DFT results

MACE-MPA-0 (machine-learned potential) gives RhGa2Al6 (space group P-62m) a lowest optical phonon at the zone centre (negative if imaginary) of 88.81 cm⁻¹.
PET-MAD-S 1.6 (machine-learned potential) gives SnHgCu2Te4 (space group I-4) a lowest optical phonon at the zone centre (negative if imaginary) of 38.61 cm⁻¹.
PBEsol predicts that Sr3NiBi2O9 (space group P-3m1) has a lowest optical phonon at the zone centre (negative if imaginary) of -128.8 cm⁻¹.
PBEsol gives NiGeF4 (space group C2/c) a lowest optical phonon at the zone centre (negative if imaginary) of -118.8 cm⁻¹.
PBEsol gives VNb2TaN4 (space group Pmm2) (+3% biaxial strain parallel to (001)) a lowest optical phonon at the zone centre (negative if imaginary) of 168.8 cm⁻¹.
PBEsol predicts that Ni2TaZn (space group P4/mmm) has a lowest optical phonon at the zone centre (negative if imaginary) of 130.2 cm⁻¹.
PBEsol gives MgAt2 (space group I-42d) a lowest optical phonon at the zone centre (negative if imaginary) of 26.55 cm⁻¹, a mean electronic relative permittivity of 4.428, a long-wavelength refractive index (mean over directions) of 2.104 and a birefringence (extraordinary less ordinary index) of 0.015.
PBEsol gives rock-salt RbF (uniaxial strain ε = -1% along [001]) a lowest optical phonon at the zone centre (negative if imaginary) of 146.7 cm⁻¹, a mean electronic relative permittivity of 2.148, a long-wavelength refractive index (mean over directions) of 1.466 and a birefringence (extraordinary less ordinary index) of 0.002. When unstrained RbF (Fm-3m) is measured, the electronic permittivity is 1.9 (table mostly at 300 K). When unstrained RbF (rock-salt, Fm-3m) is measured, the refractive index is 1.399 (at 486 nm).
PET-OMat-S (machine-learned potential) gives CrNa3I6 (space group P-31c) a lowest optical phonon at the zone centre (negative if imaginary) of 20.07 cm⁻¹.
PET-OMat-S (machine-learned potential) gives Co3GeSi (space group Cmcm) a lowest optical phonon at the zone centre (negative if imaginary) of 86.86 cm⁻¹.
LDA predicts that CS2 (space group P42/mnm) (+2.25% biaxial strain parallel to (001)) has a lowest optical phonon at the zone centre (negative if imaginary) of 34.30 cm⁻¹.
PET-MAD-S 1.6 (machine-learned potential) gives ZnLi2Br2I2 (space group P1) a lowest optical phonon at the zone centre (negative if imaginary) of 47.70 cm⁻¹.
PET-MAD-S 1.6 (machine-learned potential) predicts that ZrGe5As8 (space group I-4) has a lowest optical phonon at the zone centre (negative if imaginary) of -42.00 cm⁻¹.
r2SCAN gives Ni6NbGe6 (space group P6/mmm) a lowest optical phonon at the zone centre (negative if imaginary) of -36.19 cm⁻¹.
PET-OMat-S (machine-learned potential) gives GaZnCd4N2 (space group P-6m2) a lowest optical phonon at the zone centre (negative if imaginary) of 11.71 cm⁻¹.
rVV10 predicts that Ta4Zr4TeSe3 (space group I4mm) has a lowest optical phonon at the zone centre (negative if imaginary) of 55.13 cm⁻¹.
MACE-MPA-0 (machine-learned potential) gives CrV2WN4 (space group Cmmm) a lowest optical phonon at the zone centre (negative if imaginary) of -148.1 cm⁻¹.
MACE-MPA-0 (machine-learned potential) predicts that RuCo8 (space group I4/mmm) has a lowest optical phonon at the zone centre (negative if imaginary) of 137.7 cm⁻¹.
MACE-MPA-0 (machine-learned potential) predicts that HgPd8Ge2 (space group C2/m) has a lowest optical phonon at the zone centre (negative if imaginary) of 53.85 cm⁻¹.
PBEsol predicts that CuIrNb2Ti2 (space group P4/mmm) has a lowest optical phonon at the zone centre (negative if imaginary) of 95.10 cm⁻¹.
PBEsol+D3(BJ) gives CS14 (space group R-3m) a lowest optical phonon at the zone centre (negative if imaginary) of 43.26 cm⁻¹.
rVV10 gives P4SO6 (space group P21/c) a lowest optical phonon at the zone centre (negative if imaginary) of 43.28 cm⁻¹.
r2SCAN+D3(BJ) predicts that C18H10S4 (space group P-1) has a lowest optical phonon at the zone centre (negative if imaginary) of 42.62 cm⁻¹.
MACE-MPA-0 (machine-learned potential) gives Ni4Pd3 (space group Immm) a lowest optical phonon at the zone centre (negative if imaginary) of 71.93 cm⁻¹.